OFR2 predicts that VFe2Ga (Fm-3m) has a calculated ε(lowest unoccupied) − ε(highest occupied) of 0.000 eV.